First-principles data

## AgTa(AsO₄)₂ (No. 164)
r2SCAN results
electron band mass: 0.80 m_0